Computed values

the reaction MoI4(g) + 4 SiH(CH3)3(g) → Mo(s) + 4 SiI(CH3)3(g) + 2 H2(g) was studied in ωB97M(2) with measured sublimation enthalpies (remark: the same calculation in ωB97M-V missed its lab check), where its ΔH(298 K) of reaction equals -3.27 eV.
Within ωB97M-V with measured sublimation enthalpies, the reaction 1/2 [RuCl4]2(g) + 4 HI(g) → Ru(s) + 2 I2(g) + 4 HCl(g) (remark: this method missed its lab check) is found to have a ΔH(298 K) of reaction of -2.18 eV.
the reaction Mo(CO)6(gas) + 2 SiH4(gas) ⟶ MoSi2(solid) + 6 CO(gas) + 4 H2(gas) was studied in ωB97M(2) with measured sublimation enthalpies and rev-vdW-DF2's formation energy of the solid (remark: the same calculation in ωB97M-V missed its lab check), where its ΔH(298 K) of reaction equals 1.26 eV.
the reaction 5 Ni(acac)2(g) + 13 Al(C2H5)3(g) → Ni5Al3(s) + 10 Al(C2H5)2(acac)(g) + 19 C2H4(g) + 19/2 H2(g) (acac: acetylacetonate) was studied in ωB97M(2) with measured sublimation enthalpies and rev-vdW-DF2's formation energy of the solid (remark: the same calculation in ωB97M-V missed its lab check), where its ΔH(298 K) of reaction equals -9.99 eV.
Within ωB97M-V with measured sublimation enthalpies and rev-vdW-DF2's formation energy of the solid, the reaction Nb(CH3O)5(g) + 2 SiCl4(g) → NbSi2(s) + 5 CO(g) + 7/2 H2(g) + 8 HCl(g) (remark: this method missed its lab check) is found to have a ΔH(298 K) of reaction of 12.11 eV.
the reaction 3 IrH(PF3)4(g) + 5 SiH4(g) → Ir3Si5(s) + 12 PF3(g) + 23/2 H2(g) was studied in ωB97M(2) with measured sublimation enthalpies and rev-vdW-DF2's formation energy of the solid (remark: the same calculation in ωB97M-V missed its lab check), where its ΔH(298 K) of reaction equals 3.50 eV.
Within CCSD(T) with measured sublimation enthalpies and rev-vdW-DF2's formation energy of the solid, the reaction RhH(PF3)4(g) + SiH3CH3(g) → RhSi(s) + 4 PF3(g) + 3/2 H2(g) + CH4(g) is found to have a ΔH(298 K) of reaction of -0.18 eV.
the reaction 2 Ru(tmm)(CO)3(g) + 7 SiH2Cl2(g) → Ru2Si3(s) + 4 SiCl2(g) + 4 C2H2(g) + 6 CO(g) + 6 H2(g) + 6 HCl(g) (tmm: trimethylenemethane) was studied in ωB97M-V with measured sublimation enthalpies and rev-vdW-DF2's formation energy of the solid (remark: this method missed its lab check), where its ΔH(298 K) of reaction equals 17.19 eV.
Within ωB97M-V with measured sublimation enthalpies and rev-vdW-DF2's formation energy of the solid, the reaction Ti(C6H6)2(g) + 3 Al(CH3)3(g) + 9/2 H2(g) → Al3Ti(s) + 2 C6H6(g) + 9 CH4(g) (remark: this method missed its lab check) is found to have a ΔH(298 K) of reaction of -7.36 eV.
the reaction Ir(C2H4)2Cp(g) + 3/2 Al(CH3)2Cl(g) → IrAl(s) + 1/2 AlCl3(g) + CpH(g) + 2 C2H4(g) + 3/2 C2H2(g) + 5/2 H2(g) was studied in ωB97M-V with measured sublimation enthalpies and rev-vdW-DF2's formation energy of the solid (remark: this method missed its lab check), where its ΔH(298 K) of reaction equals 3.00 eV.
the reaction 3 Mo(CO)6(g) + 2 SiH2Cl2(g) → Mo3Si(s) + SiCl4(g) + 18 CO(g) + 2 H2(g) was studied in ωB97M-V with measured sublimation enthalpies and rev-vdW-DF2's formation energy of the solid (remark: this method missed its lab check), where its ΔH(298 K) of reaction equals 5.06 eV.
Within ωB97M-V with measured sublimation enthalpies and rev-vdW-DF2's formation energy of the solid, the reaction Co(acac)3(g) + Si2H6(g) → CoSi2(s) + 2 CH3CCH(g) + 3 CH2CO(g) + 3 CO(g) + 13/2 H2(g) (acac: acetylacetonate) (remark: this method missed its lab check) is found to have a ΔH(298 K) of reaction of 8.94 eV.
the reaction Ni(tmeda)Cl2(g) + 2 SiH2Cl2(g) → NiSi(s) + tmeda(g) + SiCl2(g) + 4 HCl(g) (tmeda: tetramethylethylenediamine) was studied in CCSD(T) with measured sublimation enthalpies and rev-vdW-DF2's formation energy of the solid, where its ΔH(298 K) of reaction equals 3.30 eV.
Within ωB97M-V with measured sublimation enthalpies and rev-vdW-DF2's formation energy of the solid, the reaction Ti(CH3CH(CH3)O)4(g) + 2 SiH3N(CH3)2(g) → TiSi2(s) + 4 CH3C(CH3)O(g) + 2 CH3NCH2(g) + 6 H2(g) (remark: this method missed its lab check) is found to have a ΔH(298 K) of reaction of 6.87 eV.
Within ωB97M(2) with measured sublimation enthalpies and rev-vdW-DF2's formation energy of the solid, the reaction NiCp(NO)(g) + 7/2 SiH2I2(g) → NiSi2(s) + CpH(g) + 3/2 SiI2(g) + 1/2 N2(g) + H2O(g) + 4 HI(g) (remark: the same calculation in ωB97M-V missed its lab check) is found to have a ΔH(298 K) of reaction of 1.22 eV.
the reaction TaF5(g) + 13/4 Si3H8(g) → TaSi2(s) + 5/4 SiF4(g) + 13/2 SiH4(g) was studied in CCSD(T) with measured sublimation enthalpies and rev-vdW-DF2's formation energy of the solid, where its ΔH(298 K) of reaction equals -4.52 eV.